{"formula": "substrate-free ZrO₂ film 6 cation layers thick, cut parallel to the (1̄11) plane of the monoclinic P21/c crystal", "case": "Ba-doped in the top cation layer, 1 Ba on Zr sites and 1 oxygen vacancy per 44 Å², unpassivated", "xc": "one-shot HSE06 on r²SCAN+rVV10 orbitals and geometries", "remark": "the same calculation in r2SCAN+rVV10 missed its lab check", "Ba segregation energy, middle-of-film reference, negative if energetically favored [eV per Ba]": -2.975}
{"formula": "slab model of the tetragonal Hf₀.₅Zr₀.₅O₂ (101) surface (P42/nmc, free-standing, 6 cation layers)", "case": "hkl referred to a 3.6×3.6×5.2 Å cell, Hf/Zr alternating planes, clean surfaces, 1 Ba substituting Hf and 1 O vacancy per 45 Å², dopants in the topmost cation layer", "xc": "PBEsol on r²SCAN+rVV10 geometries", "remark": "the same calculation in r2SCAN+rVV10 missed its lab check; the doped film is only metastable; includes the doped film's leaving its phase with the dopants in the middle", "Ba segregation energy, middle-of-film reference, negative if energetically favored [eV per Ba]": -1.998}